Calculated properties

r2SCAN+D3(BJ)-ATM gives the (0001) facet of CaMg3Cu3 intermetallic (P63/m) (8.4 Å film) (remark: doubtful) a density of states N(E) averaged over approximately EF ± 0.2 eV of 0.440 states/eV per atom.

DFT (LDA) gives a neutral Hf self-interstitial (Hf_i) in MgHfNi2Bi2 intermetallic (Fdd2) (24-atom cell, from the pure elements) (remark: doubtful: it includes the strain energy of another functional's geometry) a defect formation energy of 2.33 eV.